We ran PBEsol on the perovskite phase of SrTiO₃ ((111) film clamped to the lattice of SrMoO3, space group Cc, pseudocubic axes a ≤ b ≤ c, single domain at 0 K and fixed strain) (remark: the same calculation in r2SCAN+rVV10 missed its lab check; functionals give different space groups; seems to include a switch that may be irreversible; the cell is polar, so this may be a frozen ferroelectric's response; r2SCAN+rVV10 missed a lab check of how strain shifts anatase's soft mode; omits the quantum motion that keeps real SrTiO3 non-polar) and found that its polarization induced by 1 MV/cm (normal to the film, in the softer sense) is 41.54 μC/cm² and its energy density stored at 1 MV/cm (normal to the film, in the softer sense) is 8.72 J/cm³.
We ran LDA on the perovskite phase of SrTiO₃ ((110) film at +1% biaxial strain, space group Cc, pseudocubic axes a ≤ b, single domain at 0 K and fixed strain) (remark: the same calculation in r2SCAN+rVV10 missed its lab check; seems to include a switch that may be irreversible; the cell is polar, so this may be a frozen ferroelectric's response; r2SCAN+rVV10 missed a lab check of how strain shifts anatase's soft mode; omits the quantum motion that keeps real SrTiO3 non-polar) and found that its polarization induced by 1 MV/cm (normal to the film, in the softer sense) is 28.26 μC/cm² and its energy density stored at 1 MV/cm (normal to the film, in the softer sense) is 5.59 J/cm³.
We ran PBEsol on Al-doped rutile TiO₂ with 2 Al replacing Ti and 1 O vacancy per 16 formula units (lowest-energy ordering sampled, (101) thin film, biaxial misfit strain of +2%, P1 structure, undistorted rutile axes, clamped single domain at 0 K) (remark: the same calculation in r2SCAN+rVV10 missed its lab check; the rutile cell can't hold a distortion that may lower it; for one orientation of the dopants; seems to include a switch that may be irreversible; the cell is polar, so this may be a frozen ferroelectric's response; r2SCAN+rVV10 missed a lab check of how strain shifts anatase's soft mode; undoped rutile TiO2 comes out much too soft) and found that its polarization induced by 1 MV/cm (normal to the film, in the softer sense) is 33.86 μC/cm² and its energy density stored at 1 MV/cm (normal to the film, in the softer sense) is 4.77 J/cm³.
We ran LDA on rutile TiO2 with 1 Al for Ti and 1 interstitial H in 8 formula units (lowest arrangement found, (101) film clamped to the lattice of IrO2, space group P1, the ideal rutile cell's axes, single domain at 0 K and fixed strain) (remark: the same calculation in r2SCAN+rVV10 missed its lab check; for one orientation of the dopants; r2SCAN+rVV10 missed a lab check of how strain shifts anatase's soft mode; undoped rutile TiO2 comes out much too soft) and found that its polarization induced by 1 MV/cm (normal to the film, in the softer sense) is 10.22 μC/cm² and its energy density stored at 1 MV/cm (normal to the film, in the softer sense) is 4.96 J/cm³.
When the perovskite phase of CaTiO₃ (+1% biaxially strained (001) layer, P1 symmetry, pseudocubic setting with a ≤ b, single domain, fixed cell at 0 K) is calculated with PBEsol (remark: the same calculation in r2SCAN+rVV10 missed its lab check; functionals disagree on how polar it is; the cell is polar, so this may be a frozen ferroelectric's response; r2SCAN+rVV10 missed a lab check of how strain shifts anatase's soft mode; r2SCAN+rVV10 overestimates undoped CaTiO3's permittivity), the polarization induced by 1 MV/cm (normal to the film, in the softer sense) is 12.96 μC/cm² and the energy density stored at 1 MV/cm (normal to the film, in the softer sense) is 5.91 J/cm³.
We ran PBEsol on rutile TiO2 with 1 Mg for Ti and 1 O vacancy in 8 formula units (lowest arrangement found, (101) film clamped to the lattice of SnO2, space group P1, the ideal rutile cell's axes, single domain at 0 K and fixed strain) (remark: the same calculation in r2SCAN+rVV10 missed its lab check; for one orientation of the dopants; the cell is polar, so this may be a frozen ferroelectric's response; r2SCAN+rVV10 missed a lab check of how strain shifts anatase's soft mode; undoped rutile TiO2 comes out much too soft) and found that its polarization induced by 1 MV/cm (normal to the film, in the softer sense) is 9.58 μC/cm² and its energy density stored at 1 MV/cm (normal to the film, in the softer sense) is 4.83 J/cm³.
When the 4-formula-unit SrTiO₃ perovskite supercell with 1 Ba substituted for Sr ((001) film clamped to the lattice of SrRuO3, space group Pm, pseudocubic axes a ≤ b, single domain at 0 K and fixed strain) is calculated with PBEsol (remark: the same calculation in r2SCAN+rVV10 missed its lab check; for one orientation of the dopants; seems to include a switch that may be irreversible; the cell is polar, so this may be a frozen ferroelectric's response; r2SCAN+rVV10 missed a lab check of how strain shifts anatase's soft mode; omits the quantum motion that keeps real SrTiO3 non-polar), the polarization induced by 1 MV/cm (normal to the film, in the softer sense) is 51.12 μC/cm² and the energy density stored at 1 MV/cm (normal to the film, in the softer sense) is 2.46 J/cm³.
We ran PBEsol on the perovskite phase of BaTiO₃ ((001) film at -1% biaxial strain, space group Cm, pseudocubic axes a ≤ b, single domain at 0 K and fixed strain) (remark: the same calculation in r2SCAN+rVV10 missed its lab check; functionals give different space groups; the cell is polar, so this may be a frozen ferroelectric's response; r2SCAN+rVV10 missed a lab check of how strain shifts anatase's soft mode) and found that its polarization induced by 1 MV/cm (normal to the film, in the softer sense) is 2.92 μC/cm² and its energy density stored at 1 MV/cm (normal to the film, in the softer sense) is 1.50 J/cm³.
We ran r2SCAN+rVV10 with PBEsol's Born charges and ε∞ on rutile TiO2 with 2 Sc for Ti and 1 O vacancy in 8 formula units (lowest arrangement found, (101) film clamped to the lattice of MoO2, space group P1, the ideal rutile cell's axes, single domain at 0 K and fixed strain) (remark: this method missed its lab check; r2SCAN+rVV10 missed a lab check of how strain shifts anatase's soft mode; undoped rutile TiO2 comes out much too soft) and found that its polarization induced by 1 MV/cm (normal to the film, in the softer sense) is 3.25 μC/cm² and its energy density stored at 1 MV/cm (normal to the film, in the softer sense) is 1.63 J/cm³.
When (La, Al) co-substituted perovskite SrTiO₃ (1 La on Sr sites and 1 Al on Ti sites per 4 formula units) (lowest arrangement found, (001) film clamped to the lattice of SrMoO3, space group P1, pseudocubic axes a ≤ b, single domain at 0 K and fixed strain) is calculated with PBEsol (remark: the same calculation in r2SCAN+rVV10 missed its lab check; for one orientation of the dopants; the cell is polar, so this may be a frozen ferroelectric's response; r2SCAN+rVV10 missed a lab check of how strain shifts anatase's soft mode; omits the quantum motion that keeps real SrTiO3 non-polar), the polarization induced by 1 MV/cm (normal to the film, in the softer sense) is 4.64 μC/cm² and the energy density stored at 1 MV/cm (normal to the film, in the softer sense) is 2.33 J/cm³.
When the 8-formula-unit SrTiO₃ perovskite supercell with 4 Ca substituted for Sr (one quasi-random cell, (110) film clamped to the lattice of SrRuO3, space group Pm, pseudocubic axes a ≤ b, single domain at 0 K and fixed strain) is calculated with LDA (remark: the same calculation in r2SCAN+rVV10 missed its lab check; the perovskite cell's tilts and polarity may come from its cation order; functionals give different space groups; for one orientation of the dopants; seems to include a switch that may be irreversible; the cell is polar, so this may be a frozen ferroelectric's response; r2SCAN+rVV10 missed a lab check of how strain shifts anatase's soft mode; omits the quantum motion that keeps real SrTiO3 non-polar), the polarization induced by 1 MV/cm (normal to the film, in the softer sense) is 15.05 μC/cm² and the energy density stored at 1 MV/cm (normal to the film, in the softer sense) is 6.48 J/cm³.
We ran LDA on Al-doped rutile TiO₂ with 2 Al replacing Ti and 1 O vacancy per 16 formula units (coherent (110) epitaxy on SnO₂, most stable of the configurations tested, P1, ideal rutile setting with a ≤ b, single-domain state at 0 K, strain held fixed) (remark: the same calculation in r2SCAN+rVV10 missed its lab check; the rutile cell can't hold a distortion that may lower it; for one orientation of the dopants; the cell is polar, so this may be a frozen ferroelectric's response; r2SCAN+rVV10 missed a lab check of how strain shifts anatase's soft mode; undoped rutile TiO2 comes out much too soft) and found that its polarization induced by 1 MV/cm (normal to the film, in the softer sense) is 3.13 μC/cm² and its energy density stored at 1 MV/cm (normal to the film, in the softer sense) is 1.58 J/cm³.
When the 4-formula-unit SrTiO₃ perovskite supercell with 1 Zr substituted for Ti (-2% biaxially strained (001) layer, P4 symmetry, pseudocubic setting with a ≤ b, single domain, fixed cell at 0 K) is calculated with PBEsol (remark: the same calculation in r2SCAN+rVV10 missed its lab check; for one orientation of the dopants; the cell is polar, so this may be a frozen ferroelectric's response; r2SCAN+rVV10 missed a lab check of how strain shifts anatase's soft mode; omits the quantum motion that keeps real SrTiO3 non-polar), the polarization induced by 1 MV/cm (normal to the film, in the softer sense) is 3.78 μC/cm² and the energy density stored at 1 MV/cm (normal to the film, in the softer sense) is 1.91 J/cm³.
We ran PBEsol on rutile TiO2 ((101) film clamped to the lattice of MoO2, space group P1, the ideal rutile cell's axes, single domain at 0 K and fixed strain) (remark: the same calculation in r2SCAN+rVV10 missed its lab check; r2SCAN+rVV10 missed a lab check of how strain shifts anatase's soft mode; undoped rutile TiO2 comes out much too soft) and found that its polarization induced by 1 MV/cm (normal to the film, in the softer sense) is 12.25 μC/cm² and its energy density stored at 1 MV/cm (normal to the film, in the softer sense) is 6.19 J/cm³.
When the 4-formula-unit SrTiO₃ perovskite supercell with 1 Hf substituted for Ti (+2% biaxially strained (110) layer, P1 symmetry, pseudocubic setting with a ≤ b, single domain, fixed cell at 0 K) is calculated with r2SCAN+rVV10 with PBEsol's Born charges and ε∞ (remark: this method missed its lab check; for one orientation of the dopants; the field probably drives it into or near another form; the cell is polar, so this may be a frozen ferroelectric's response; r2SCAN+rVV10 missed a lab check of how strain shifts anatase's soft mode; omits the quantum motion that keeps real SrTiO3 non-polar), the polarization induced by 1 MV/cm (normal to the film, in the softer sense) is 17.33 μC/cm² and the energy density stored at 1 MV/cm (normal to the film, in the softer sense) is 8.52 J/cm³.
When Mg-doped rutile TiO₂ with 1 Mg replacing Ti and 1 O vacancy per 8 formula units (lowest-energy config. found, (001) film, 0% biaxial strain, SG Cm, ideal rutile axes a ≤ b, single-domain, 0 K, const. strain) is calculated with r2SCAN+rVV10 with PBEsol's Born charges and ε∞ (remark: this method missed its lab check; r2SCAN+rVV10 missed a lab check of how strain shifts anatase's soft mode; undoped rutile TiO2 comes out much too soft), the polarization induced by 1 MV/cm (normal to the film, in the softer sense) is 8.43 μC/cm² and the energy density stored at 1 MV/cm (normal to the film, in the softer sense) is 4.12 J/cm³.
We ran LDA on (La, Al) co-substituted perovskite SrTiO₃ (1 La on Sr sites and 1 Al on Ti sites per 4 formula units) ((001) film, -3% biaxial misfit strain, most stable of the configurations tested, P2 phase, pseudocubic frame with a ≤ b, mechanically clamped single domain at 0 K) (remark: the same calculation in r2SCAN+rVV10 missed its lab check; for one orientation of the dopants; r2SCAN+rVV10 missed a lab check of how strain shifts anatase's soft mode; omits the quantum motion that keeps real SrTiO3 non-polar) and found that its polarization induced by 1 MV/cm (normal to the film, in the softer sense) is 7.27 μC/cm² and its energy density stored at 1 MV/cm (normal to the film, in the softer sense) is 3.50 J/cm³.
When Al-doped rutile TiO₂ with 2 Al replacing Ti and 1 O vacancy per 8 formula units ((001)-oriented film constrained to the RuO₂ lattice, most stable arrangement tested, Cm phase, ideal rutile frame with a ≤ b, single-domain state at fixed strain and 0 K) is calculated with LDA (remark: the same calculation in r2SCAN+rVV10 missed its lab check; r2SCAN+rVV10 missed a lab check of how strain shifts anatase's soft mode; undoped rutile TiO2 comes out much too soft), the polarization induced by 1 MV/cm (normal to the film, in the softer sense) is 5.64 μC/cm² and the energy density stored at 1 MV/cm (normal to the film, in the softer sense) is 2.83 J/cm³.
When the 4-formula-unit SrTiO₃ perovskite supercell with 3 Ba substituted for Sr (lowest arrangement found, (001) film clamped to the lattice of LaNiO3, space group P4mm, pseudocubic axes a ≤ b, single domain at 0 K and fixed strain) is calculated with r2SCAN+rVV10 with PBEsol's Born charges and ε∞ (remark: this method missed its lab check; for one orientation of the dopants; the cell is polar, so this may be a frozen ferroelectric's response; r2SCAN+rVV10 missed a lab check of how strain shifts anatase's soft mode; omits the quantum motion that keeps real SrTiO3 non-polar), the polarization induced by 1 MV/cm (normal to the film, in the softer sense) is 1.48 μC/cm² and the energy density stored at 1 MV/cm (normal to the film, in the softer sense) is 0.74 J/cm³.
We ran LDA on a rutile TiO₂ supercell (8 formula units) containing 1 interstitial H plus 1 Al substituting for Ti (0% biaxially strained (001) film, most favorable arrangement found, P1 structure, a ≤ b in the ideal rutile setting, single-domain fixed-strain response at 0 K) (remark: the same calculation in r2SCAN+rVV10 missed its lab check; r2SCAN+rVV10 missed a lab check of how strain shifts anatase's soft mode; undoped rutile TiO2 comes out much too soft) and found that its polarization induced by 1 MV/cm (normal to the film, in the softer sense) is 10.25 μC/cm² and its energy density stored at 1 MV/cm (normal to the film, in the softer sense) is 4.97 J/cm³.
We ran LDA on Mg-doped rutile TiO₂ with 1 Mg replacing Ti and 1 O vacancy per 8 formula units (coherent (110) epitaxy on MoO₂, most stable of the configurations tested, P1, ideal rutile setting with a ≤ b, single-domain state at 0 K, strain held fixed) (remark: the same calculation in r2SCAN+rVV10 missed its lab check; for one orientation of the dopants; the cell is polar, so this may be a frozen ferroelectric's response; r2SCAN+rVV10 missed a lab check of how strain shifts anatase's soft mode; undoped rutile TiO2 comes out much too soft) and found that its polarization induced by 1 MV/cm (normal to the film, in the softer sense) is 3.53 μC/cm² and its energy density stored at 1 MV/cm (normal to the film, in the softer sense) is 1.76 J/cm³.
We ran PBEsol on La-doped rutile TiO₂ with 2 La replacing Ti and 1 O vacancy per 8 formula units (lowest-energy configuration found, (101) film epitaxially strained to MoO₂, space group P1, ideal rutile axes, single domain at 0 K and constant strain) (remark: the same calculation in r2SCAN+rVV10 missed its lab check; the rutile cell is probably only metastable; the rutile cell is partly reconstructed; for one orientation of the dopants; r2SCAN+rVV10 missed a lab check of how strain shifts anatase's soft mode; undoped rutile TiO2 comes out much too soft) and found that its polarization induced by 1 MV/cm (normal to the film, in the softer sense) is 2.77 μC/cm² and its energy density stored at 1 MV/cm (normal to the film, in the softer sense) is 1.38 J/cm³.
We ran PBEsol on Zr-doped rutile TiO₂ (1 Zr replacing Ti in 8 formula units) ((110) film at -2% biaxial strain, space group Imm2, the ideal rutile cell's axes a ≤ b, single domain at 0 K and fixed strain) (remark: the same calculation in r2SCAN+rVV10 missed its lab check; for one orientation of the dopants; the field probably drives it into or near another form; r2SCAN+rVV10 missed a lab check of how strain shifts anatase's soft mode; undoped rutile TiO2 comes out much too soft) and found that its polarization induced by 1 MV/cm (normal to the film, in the softer sense) is 26.24 μC/cm² and its energy density stored at 1 MV/cm (normal to the film, in the softer sense) is 12.64 J/cm³.
When rutile TiO₂ codoped with 1 Al_Ti and 1 Ta_Ti per 8 f.u. ((110)-oriented film constrained to the IrO₂ lattice, most stable arrangement tested, Cm phase, ideal rutile frame with a ≤ b, single-domain state at fixed strain and 0 K) is calculated with PBEsol (remark: the same calculation in r2SCAN+rVV10 missed its lab check; for one orientation of the dopants; the cell is polar, so this may be a frozen ferroelectric's response; r2SCAN+rVV10 missed a lab check of how strain shifts anatase's soft mode; undoped rutile TiO2 comes out much too soft), the polarization induced by 1 MV/cm (normal to the film, in the softer sense) is 9.13 μC/cm² and the energy density stored at 1 MV/cm (normal to the film, in the softer sense) is 4.91 J/cm³.
When rutile TiO2 with 2 Al for Ti and 1 O vacancy in 8 formula units (lowest arrangement found, (100) film at 0% biaxial strain, space group Cm, the ideal rutile cell's axes, single domain at 0 K and fixed strain) is calculated with r2SCAN+rVV10 with PBEsol's Born charges and ε∞ (remark: this method missed its lab check; r2SCAN+rVV10 missed a lab check of how strain shifts anatase's soft mode; undoped rutile TiO2 comes out much too soft), the polarization induced by 1 MV/cm (normal to the film, in the softer sense) is 2.59 μC/cm² and the energy density stored at 1 MV/cm (normal to the film, in the softer sense) is 1.31 J/cm³.
We ran LDA on the 4-formula-unit SrTiO₃ perovskite supercell with 1 Hf substituted for Ti ((001) film coherently strained to SrRuO₃, space group P1, pseudocubic axes a ≤ b, single domain, 0 K, constant strain) (remark: the same calculation in r2SCAN+rVV10 missed its lab check; functionals give different space groups; for one orientation of the dopants; the cell is polar, so this may be a frozen ferroelectric's response; r2SCAN+rVV10 missed a lab check of how strain shifts anatase's soft mode; omits the quantum motion that keeps real SrTiO3 non-polar) and found that its polarization induced by 1 MV/cm (normal to the film, in the softer sense) is 5.32 μC/cm² and its energy density stored at 1 MV/cm (normal to the film, in the softer sense) is 2.96 J/cm³.
When a rutile TiO₂ supercell (8 formula units) containing 1 interstitial H plus 1 Al substituting for Ti (lowest-energy configuration found, (101) film epitaxially strained to SnO₂, space group P1, ideal rutile axes, single domain at 0 K and constant strain) is calculated with PBEsol (remark: the same calculation in r2SCAN+rVV10 missed its lab check; for one orientation of the dopants; the cell is polar, so this may be a frozen ferroelectric's response; r2SCAN+rVV10 missed a lab check of how strain shifts anatase's soft mode; undoped rutile TiO2 comes out much too soft), the polarization induced by 1 MV/cm (normal to the film, in the softer sense) is 5.85 μC/cm² and the energy density stored at 1 MV/cm (normal to the film, in the softer sense) is 2.93 J/cm³.
We ran LDA on rutile TiO2 with 1 Ge for Ti in 8 formula units ((101) film clamped to the lattice of SnO2, space group P1, the ideal rutile cell's axes, single domain at 0 K and fixed strain) (remark: the same calculation in r2SCAN+rVV10 missed its lab check; the cell is polar, so this may be a frozen ferroelectric's response; r2SCAN+rVV10 missed a lab check of how strain shifts anatase's soft mode; undoped rutile TiO2 comes out much too soft) and found that its polarization induced by 1 MV/cm (normal to the film, in the softer sense) is 6.35 μC/cm² and its energy density stored at 1 MV/cm (normal to the film, in the softer sense) is 3.20 J/cm³.
When Zr-doped rutile TiO₂ (1 Zr replacing Ti in 8 formula units) (monodomain P1 film, (101) orientation, epitaxially clamped to SnO₂, axes of the rutile aristotype, constant-strain response at 0 K) is calculated with r2SCAN+rVV10 with PBEsol's Born charges and ε∞ (remark: this method missed its lab check; for one orientation of the dopants; the cell is polar, so this may be a frozen ferroelectric's response; r2SCAN+rVV10 missed a lab check of how strain shifts anatase's soft mode; undoped rutile TiO2 comes out much too soft), the polarization induced by 1 MV/cm (normal to the film, in the softer sense) is 12.58 μC/cm² and the energy density stored at 1 MV/cm (normal to the film, in the softer sense) is 6.12 J/cm³.
We ran LDA on a rutile TiO₂ supercell (8 formula units) containing 1 interstitial H plus 1 Al substituting for Ti (lowest-energy configuration found, (101) film epitaxially strained to RuO₂, space group P1, ideal rutile axes, single domain at 0 K and constant strain) (remark: the same calculation in r2SCAN+rVV10 missed its lab check; for one orientation of the dopants; r2SCAN+rVV10 missed a lab check of how strain shifts anatase's soft mode; undoped rutile TiO2 comes out much too soft) and found that its polarization induced by 1 MV/cm (normal to the film, in the softer sense) is 9.88 μC/cm² and its energy density stored at 1 MV/cm (normal to the film, in the softer sense) is 4.85 J/cm³.
When the 8-formula-unit SrTiO₃ perovskite supercell with 4 Ba substituted for Sr (one quasi-random cell, (001) film clamped to the lattice of SrVO3, space group P42mc, pseudocubic axes a ≤ b, single domain at 0 K and fixed strain) is calculated with PBEsol (remark: the same calculation in r2SCAN+rVV10 missed its lab check; for one orientation of the dopants; the cell is polar, so this may be a frozen ferroelectric's response; r2SCAN+rVV10 missed a lab check of how strain shifts anatase's soft mode; omits the quantum motion that keeps real SrTiO3 non-polar), the polarization induced by 1 MV/cm (normal to the film, in the softer sense) is 1.82 μC/cm² and the energy density stored at 1 MV/cm (normal to the film, in the softer sense) is 0.93 J/cm³.
We ran r2SCAN+rVV10 with PBEsol's Born charges and ε∞ on the 4-formula-unit SrTiO₃ perovskite supercell with 1 Ba substituted for Sr ((001) film at 0% biaxial strain, space group Pm, pseudocubic axes a ≤ b, single domain at 0 K and fixed strain) (remark: this method missed its lab check; for one orientation of the dopants; seems to include a switch that may be irreversible; the cell is polar, so this may be a frozen ferroelectric's response; r2SCAN+rVV10 missed a lab check of how strain shifts anatase's soft mode; omits the quantum motion that keeps real SrTiO3 non-polar) and found that its polarization induced by 1 MV/cm (normal to the film, in the softer sense) is 34.52 μC/cm² and its energy density stored at 1 MV/cm (normal to the film, in the softer sense) is 4.00 J/cm³.